Al8Ni3 (C2/m); OFR2; density of states within about 0.4 eV of the Fermi level 0.484 states/eV per atom
AgPt7 (Fm-3m), neutral Pt_Ag, 32-atom cell, Ag-rich; DFT (r2SCAN); defect formation energy 0.48 eV
HfCuSn (I4/mmm), Sb substituting for Sn, 1 in 10; DFT-PBEsol; density of states within about 0.4 eV of the Fermi level 0.346 states/eV per atom
AuPSr (Pmmm), Te_P, 25% Te; hybrid DFT (HSE06); density of states within about 0.4 eV of the Fermi level 0.222 states/eV per atom
MnPtTe4 (P2/m); hybrid DFT (HSE06); net moment 0.54 μB per atom
HfNbS6Zr, neutral Nb_Zr in a sheet, 36-atom cell, from the pure elements; DFT (LDA) (remark: doubtful: it includes the strain energy of another functional's geometry); defect formation energy 1.72 eV
CdHg2Se5Zn2(1 0 0) surface (I-4m2), 6.3 Å film; r2SCAN+D4; surface energy 0.42 J/m²
NiPSe3 (nickel phosphorus triselenide) (R-3), 2D sheet, 2 layers; optB88-vdW (remark: not the ground state); net moment 0.33 μB per atom
Al4As6GaIn (P3m1), Sb_As (site 1 of 6), 1 in 24; hybrid DFT (HSE06); calculated widest gap near the Fermi level 1.348 eV; calculated gap between filled and empty levels 1.348 eV
RbCaSb, (100) film, about 11 Å thick, with Sr for the outermost Ca; DFT-PBEsol; ionization potential 2.95 eV
MgO6Sn4Zn, neutral v_Sn (site 1 of 4) in a sheet, 36-atom cell; HSE03 (remark: doubtful); ionization potential 5.42 eV
Mo8Ta2W (C2/m); PET-OMat-S (machine-learned potential); energy of formation -0.08 eV per atom
MgY2Ni9 (R3m); DFT-PBEsol; energy of formation -0.35 eV per atom
Sr2GeO4 (strontium orthogermanate) (I4/mmm); MACE-MPA-0 (machine-learned potential); volume 13.4 Å³ per atom
Al2FeHf2Ir2Mn (P-4m2), Zn_Mn, 1 in 4; DFT (r2SCAN); lattice constant a 4.407 Å; lattice constant c 6.307 Å; mean distance from the doped site to its 8 nearest neighbours 2.727 Å; change in volume per atom -0.158 %
MnRbSe2 (I-4m2), neutral v_Rb, 36-atom cell; DFT (r2SCAN); density of states within about 0.4 eV of the Fermi level 0.483 states/eV per atom; spin polarisation near the Fermi level 97.97 %; net spin moment of the cell 35 μB; largest spin moment on one atom 4.063 μB